Computed values

compound; space group; method; result; experiment
ErH2Cl; P-3m1, #164; r²SCAN+rVV10; "field gradient Vzz (Cl) 0.31 ×10²¹ V/m²; field gradient's asymmetry (Cl) 0.00; quadrupole coupling size (Cl) 0.613 MHz; highest NQR line (Cl) 0.307 MHz"; -
Mg2Pt9Bi; P4/mmm, #123; DFT (r2SCAN); "interband ε2 (0.5 eV) 74; interband ε2 (0.75 eV) 34; interband ε2 (1 eV) 34; interband ε2 (1.25 eV) 41; interband ε2 (1.5 eV) 41; interband ε2 (2 eV) 36"; -
rhombohedral perovskite BaCeO3; -; DFT (r2SCAN); "energy above hull 0.0 meV/atom; cohesive energy 6.33 eV/atom; density 6.30 g/cm³"; BaCeO3 (tetragonal perovskite): density = 6.363 g/cm³ (theoretical density)
CeAl2CmO6; Imm2; hybrid DFT (HSE06); calculated band gap 3.43 eV; -
PtAg15; P-6m2, #187; DFT (r2SCAN); "mean Bader basin volume (Pt) 20.0 Å³; mean Bader basin volume (Ag) 16.9 Å³"; -
Ba2Mg6Ge3; P-62m, #189; DFT (r2SCAN); bulk modulus 42 GPa; -
MgCu4Ge2; R-3m, #166; DFT (r2SCAN); "interband ε2 (0.5 eV) 53; interband ε2 (0.75 eV) 44; interband ε2 (1 eV) 25; interband ε2 (1.25 eV) 28; interband ε2 (1.5 eV) 24; interband ε2 (2 eV) 15"; -
C8H12CdN6O4S2; P21/c; r²SCAN+rVV10; formation energy -0.32 eV per atom; -